Tb3S4 [I-43d, no. 220]; r²SCAN; crystal density 6.97 g cm⁻³; decomposition energy (negative if stable) 87 meV atom⁻¹; electronic density of states at the Fermi level N(EF) 0.61 per eV per atom
YIrC [P4/mmm, no. 123]; r2SCAN+rVV10; crystal density 9.85 g cm⁻³; decomposition energy (negative if stable) 63 meV atom⁻¹; cohesive energy per atom 7.13 eV/atom; electronic density of states at the Fermi level N(EF) 0.35 per eV per atom
AcF3 [Pmmn, no. 59]; r²SCAN; crystal density 8.59 g cm⁻³; decomposition energy (negative if stable) 65 meV atom⁻¹; cohesive energy per atom 6.05 eV/atom; vs observed: AcF3 (LaF3 type, P-3c1): density = 7.88 g/cm³ (X-ray diffraction)
KAgO2 [Cmcm, no. 63]; r²SCAN; crystal density 3.98 g cm⁻³; decomposition energy (negative if stable) 8 meV atom⁻¹; cohesive energy per atom 3.13 eV/atom